Calculated properties

formula, method, work per unit area to separate the interface into two free surfaces [J/m^2], minimum atom–atom distance between film and substrate [Å], interface dipole barrier [eV]
wolframite-type InNbO4(010) grown on rhombohedral NaHF2(01-12), r2SCAN+rVV10, 0.60, 2.20, 0.92